zinc rhodium oxide (ZnRh2O4) (space group Fd-3m)
functional: the Bethe-Salpeter equation (on r2SCAN's bands)
binding energy of the lowest singlet exciton by the Bethe-Salpeter equation: 0.379 eV
separation of the lowest singlet from the first that isn't dark: 111 meV

BZO (BaZrO3) (space group Imma)
functional: the Bethe-Salpeter equation (on r2SCAN's bands)
binding energy of the lowest singlet exciton by the Bethe-Salpeter equation: 0.462 eV
height of the lowest singlet exciton above the lowest triplet: 33.8 meV
best-polarised oscillator strength of the first bright exciton: 1.89 per nm³
total oscillator strength of the first bright exciton: 0.63 per nm³
separation of the lowest singlet from the first that isn't dark: 305 meV
height of the first bright exciton above the lowest singlet: 324 meV

pseudobrookite-type magnesium dititanate
functional: the Bethe-Salpeter equation (on r2SCAN's bands)
binding energy of the lowest singlet exciton by the Bethe-Salpeter equation: 0.710 eV
height of the lowest singlet exciton above the lowest triplet: 36.2 meV
best-polarised oscillator strength of the first bright exciton: 6.9 per nm³
total oscillator strength of the first bright exciton: 2.29 per nm³
separation of the lowest singlet from the first that isn't dark: 186 meV
height of the first bright exciton above the lowest singlet: 186 meV

Zr3SiO8 (space group I-42m)
functional: the Bethe-Salpeter equation (on r2SCAN's bands)
binding energy of the lowest singlet exciton by the Bethe-Salpeter equation: 0.904 eV
height of the first bright exciton above the lowest singlet: 328 meV
separation of the lowest singlet from the first that isn't dark: 0.000 meV
height of the lowest singlet exciton above the lowest triplet: 35.5 meV

Cs2NaScI6 (space group Fm-3m)
functional: the Bethe-Salpeter equation (on r2SCAN's bands)
binding energy of the lowest singlet exciton by the Bethe-Salpeter equation: 1.084 eV
height of the lowest singlet exciton above the lowest triplet: 89.1 meV
best-polarised oscillator strength of the first bright exciton: 1.5 per nm³
total oscillator strength of the first bright exciton: 1.47 per nm³
separation of the lowest singlet from the first that isn't dark: 395 meV
height of the first bright exciton above the lowest singlet: 395 meV

Ti3SnO8 (titanium tin oxide) (space group Cmmm), gap: G0W0
functional: the Bethe-Salpeter equation (on r2SCAN's bands)
binding energy of the lowest singlet exciton by the Bethe-Salpeter equation: 0.304 eV
separation of the lowest singlet from the first that isn't dark: 206 meV
height of the lowest singlet exciton above the lowest triplet: 11.9 meV

Y6MoO12 (space group R-3)
functional: the Bethe-Salpeter equation (on r2SCAN's bands)
binding energy of the lowest singlet exciton by the Bethe-Salpeter equation: 1.050 eV
height of the lowest singlet exciton above the lowest triplet: 244.1 meV
best-polarised oscillator strength of the first bright exciton: 0.3 per nm³
total oscillator strength of the first bright exciton: 0.17 per nm³
separation of the lowest singlet from the first that isn't dark: 293 meV
height of the first bright exciton above the lowest singlet: 478 meV

beta-silylpotassium
functional: the Bethe-Salpeter equation (on r2SCAN's bands)
binding energy of the lowest singlet exciton by the Bethe-Salpeter equation: 0.591 eV
height of the lowest singlet exciton above the lowest triplet: 535.0 meV
best-polarised oscillator strength of the first bright exciton: 9.0 per nm³
total oscillator strength of the first bright exciton: 2.99 per nm³
separation of the lowest singlet from the first that isn't dark: 18 meV
height of the first bright exciton above the lowest singlet: 18 meV

alpha-quartz GeO2 (space group P3121)
functional: the Bethe-Salpeter equation (on r2SCAN's bands)
binding energy of the lowest singlet exciton by the Bethe-Salpeter equation: 0.707 eV
height of the lowest singlet exciton above the lowest triplet: 269.4 meV
best-polarised oscillator strength of the first bright exciton: 0.4 per nm³
total oscillator strength of the first bright exciton: 0.24 per nm³
separation of the lowest singlet from the first that isn't dark: 0.000 meV
height of the first bright exciton above the lowest singlet: 0.000 meV

MgSbF5 (space group P2_1/c)
functional: the Bethe-Salpeter equation (on r2SCAN's bands)
binding energy of the lowest singlet exciton by the Bethe-Salpeter equation: 1.278 eV
height of the first bright exciton above the lowest singlet: 364 meV
separation of the lowest singlet from the first that isn't dark: 364 meV
total oscillator strength of the first bright exciton: 3.25 per nm³
best-polarised oscillator strength of the first bright exciton: 9.7 per nm³
height of the lowest singlet exciton above the lowest triplet: 1298.7 meV

rubidium pyroselenite (Rb2Se2O5) (space group P1)
functional: the Bethe-Salpeter equation (on r2SCAN's bands)
binding energy of the lowest singlet exciton by the Bethe-Salpeter equation: 1.977 eV
height of the lowest singlet exciton above the lowest triplet: 739.2 meV
best-polarised oscillator strength of the first bright exciton: 2.7 per nm³
total oscillator strength of the first bright exciton: 0.89 per nm³
separation of the lowest singlet from the first that isn't dark: 0.000 meV
height of the first bright exciton above the lowest singlet: 0.000 meV

chalcopyrite-type CuPN2
functional: the Bethe-Salpeter equation (on r2SCAN's bands)
binding energy of the lowest singlet exciton by the Bethe-Salpeter equation: 0.166 eV
height of the first bright exciton above the lowest singlet: 94 meV
separation of the lowest singlet from the first that isn't dark: 94 meV

TiCs2Ge3O9 (space group P6_3/m)
functional: the Bethe-Salpeter equation (on r2SCAN's bands)
binding energy of the lowest singlet exciton by the Bethe-Salpeter equation: 1.479 eV
height of the lowest singlet exciton above the lowest triplet: 177.4 meV
best-polarised oscillator strength of the first bright exciton: 0.5 per nm³
total oscillator strength of the first bright exciton: 0.16 per nm³
separation of the lowest singlet from the first that isn't dark: 154 meV
height of the first bright exciton above the lowest singlet: 265 meV

β-thulium disilicate
functional: the Bethe-Salpeter equation (on r2SCAN's bands)
binding energy of the lowest singlet exciton by the Bethe-Salpeter equation: 0.679 eV
height of the lowest singlet exciton above the lowest triplet: 66.8 meV
separation of the lowest singlet from the first that isn't dark: 0.000 meV

(CH3NH3)2HgBr4 (space group Cmce)
functional: the Bethe-Salpeter equation (on r2SCAN's bands)
binding energy of the lowest singlet exciton by the Bethe-Salpeter equation: 0.767 eV
height of the lowest singlet exciton above the lowest triplet: 389.0 meV
best-polarised oscillator strength of the first bright exciton: 2.22 per nm³
total oscillator strength of the first bright exciton: 0.74 per nm³
separation of the lowest singlet from the first that isn't dark: 606 meV
height of the first bright exciton above the lowest singlet: 606 meV

moganite (silicon dioxide)
functional: the Bethe-Salpeter equation (on r2SCAN's bands)
binding energy of the lowest singlet exciton by the Bethe-Salpeter equation: 1.052 eV
height of the lowest singlet exciton above the lowest triplet: 228.3 meV
best-polarised oscillator strength of the first bright exciton: 0.46 per nm³
total oscillator strength of the first bright exciton: 0.15 per nm³
separation of the lowest singlet from the first that isn't dark: 85 meV
height of the first bright exciton above the lowest singlet: 558 meV
measured: SiO2 (α-quartz, P3121): exciton binding energy = 0.6 eV (single crystal, approximate, absorption edge minus first exciton peak)

HgAsO3 (space group P-31m)
functional: the Bethe-Salpeter equation (on r2SCAN's bands)
binding energy of the lowest singlet exciton by the Bethe-Salpeter equation: 0.186 eV
best-polarised oscillator strength of the first bright exciton: 1.5 per nm³
total oscillator strength of the first bright exciton: 0.49 per nm³
separation of the lowest singlet from the first that isn't dark: 0.000 meV
height of the first bright exciton above the lowest singlet: 0.000 meV

Sr3Hf2O7 (space group Ccce)
functional: the Bethe-Salpeter equation (on r2SCAN's bands)
binding energy of the lowest singlet exciton by the Bethe-Salpeter equation: 0.606 eV
height of the lowest singlet exciton above the lowest triplet: 59.8 meV
best-polarised oscillator strength of the first bright exciton: 2.2 per nm³
total oscillator strength of the first bright exciton: 0.73 per nm³
separation of the lowest singlet from the first that isn't dark: 0.000 meV
height of the first bright exciton above the lowest singlet: 0.000 meV

corundum-type Ta2Mg4O9
functional: the Bethe-Salpeter equation (on r2SCAN's bands)
binding energy of the lowest singlet exciton by the Bethe-Salpeter equation: 1.233 eV
height of the lowest singlet exciton above the lowest triplet: 192.0 meV
best-polarised oscillator strength of the first bright exciton: 0.2 per nm³
total oscillator strength of the first bright exciton: 0.12 per nm³
separation of the lowest singlet from the first that isn't dark: 25 meV
height of the first bright exciton above the lowest singlet: 140 meV

Ca3Sn2O7 (calcium tin oxide) (space group Cmc2_1)
functional: the Bethe-Salpeter equation (on r2SCAN's bands)
binding energy of the lowest singlet exciton by the Bethe-Salpeter equation: 0.391 eV
height of the lowest singlet exciton above the lowest triplet: 78.0 meV
best-polarised oscillator strength of the first bright exciton: 0.69 per nm³
total oscillator strength of the first bright exciton: 0.23 per nm³
separation of the lowest singlet from the first that isn't dark: 0.000 meV
height of the first bright exciton above the lowest singlet: 112 meV

In2Sb2C4N2H16Se7 (space group C2/c)
functional: the Bethe-Salpeter equation (on r2SCAN's bands)
binding energy of the lowest singlet exciton by the Bethe-Salpeter equation: 0.473 eV
height of the lowest singlet exciton above the lowest triplet: 264.6 meV
best-polarised oscillator strength of the first bright exciton: 0.7 per nm³
total oscillator strength of the first bright exciton: 0.23 per nm³
separation of the lowest singlet from the first that isn't dark: 0.000 meV
height of the first bright exciton above the lowest singlet: 0.000 meV

CsAsOF4 (space group P2_1/c)
functional: the Bethe-Salpeter equation (on r2SCAN's bands)
binding energy of the lowest singlet exciton by the Bethe-Salpeter equation: 2.743 eV
height of the lowest singlet exciton above the lowest triplet: 300.3 meV
best-polarised oscillator strength of the first bright exciton: 0.3 per nm³
total oscillator strength of the first bright exciton: 0.19 per nm³
separation of the lowest singlet from the first that isn't dark: 407 meV
height of the first bright exciton above the lowest singlet: 724 meV

Rb3Y(BO3)2 (space group P-3m1)
functional: the Bethe-Salpeter equation (on r2SCAN's bands)
binding energy of the lowest singlet exciton by the Bethe-Salpeter equation: 0.747 eV
height of the lowest singlet exciton above the lowest triplet: 33.1 meV
separation of the lowest singlet from the first that isn't dark: 543 meV

SrSiN2 (space group P21/c)
functional: the Bethe-Salpeter equation (on r2SCAN's bands)
binding energy of the lowest singlet exciton by the Bethe-Salpeter equation: 0.487 eV
height of the lowest singlet exciton above the lowest triplet: 109.2 meV
separation of the lowest singlet from the first that isn't dark: 0.000 meV

sinoite (disilicon dinitride oxide)
functional: the Bethe-Salpeter equation (on r2SCAN's bands)
binding energy of the lowest singlet exciton by the Bethe-Salpeter equation: 0.573 eV
height of the lowest singlet exciton above the lowest triplet: 139.8 meV
best-polarised oscillator strength of the first bright exciton: 0.5 per nm³
total oscillator strength of the first bright exciton: 0.16 per nm³
separation of the lowest singlet from the first that isn't dark: 0.000 meV
height of the first bright exciton above the lowest singlet: 0.000 meV

GaSiO3 (space group P-31m)
functional: the Bethe-Salpeter equation (on r2SCAN's bands)
binding energy of the lowest singlet exciton by the Bethe-Salpeter equation: 0.430 eV
height of the lowest singlet exciton above the lowest triplet: 656.1 meV
best-polarised oscillator strength of the first bright exciton: 10.25 per nm³
total oscillator strength of the first bright exciton: 3.42 per nm³
separation of the lowest singlet from the first that isn't dark: 0.000 meV
height of the first bright exciton above the lowest singlet: 0.000 meV

NaNbS6 (sodium niobium sulfide) (space group Cc)
functional: the Bethe-Salpeter equation (on r2SCAN's bands)
binding energy of the lowest singlet exciton by the Bethe-Salpeter equation: 0.577 eV
height of the lowest singlet exciton above the lowest triplet: 180.3 meV
separation of the lowest singlet from the first that isn't dark: 0.000 meV

Pr3GaO6 (space group Cmc21)
functional: the Bethe-Salpeter equation (on r2SCAN's bands)
binding energy of the lowest singlet exciton by the Bethe-Salpeter equation: 0.475 eV
height of the lowest singlet exciton above the lowest triplet: 145.6 meV
separation of the lowest singlet from the first that isn't dark: 0.000 meV

neodymium oxyselenide (Nd2O2Se) (space group P-3m1)
functional: the Bethe-Salpeter equation (on r2SCAN's bands)
binding energy of the lowest singlet exciton by the Bethe-Salpeter equation: 0.248 eV
height of the lowest singlet exciton above the lowest triplet: 25.1 meV
separation of the lowest singlet from the first that isn't dark: 0.000 meV

LiNdTi2O6 (space group Pmc21)
functional: the Bethe-Salpeter equation (on r2SCAN's bands)
binding energy of the lowest singlet exciton by the Bethe-Salpeter equation: 0.744 eV
height of the lowest singlet exciton above the lowest triplet: 129.7 meV
best-polarised oscillator strength of the first bright exciton: 0.4 per nm³
total oscillator strength of the first bright exciton: 0.13 per nm³
separation of the lowest singlet from the first that isn't dark: 47 meV
height of the first bright exciton above the lowest singlet: 119 meV

NaHgBr3 (sodium mercury bromide) (space group Pnma)
functional: the Bethe-Salpeter equation (on r2SCAN's bands)
binding energy of the lowest singlet exciton by the Bethe-Salpeter equation: 0.880 eV
height of the lowest singlet exciton above the lowest triplet: 301.5 meV
best-polarised oscillator strength of the first bright exciton: 0.7 per nm³
total oscillator strength of the first bright exciton: 0.25 per nm³
separation of the lowest singlet from the first that isn't dark: 10 meV
height of the first bright exciton above the lowest singlet: 10 meV

Li3BO3 (space group P21/c)
functional: the Bethe-Salpeter equation (on r2SCAN's bands)
binding energy of the lowest singlet exciton by the Bethe-Salpeter equation: 1.469 eV
height of the lowest singlet exciton above the lowest triplet: 201.6 meV
best-polarised oscillator strength of the first bright exciton: 1.0 per nm³
total oscillator strength of the first bright exciton: 0.32 per nm³
separation of the lowest singlet from the first that isn't dark: 15 meV
height of the first bright exciton above the lowest singlet: 752 meV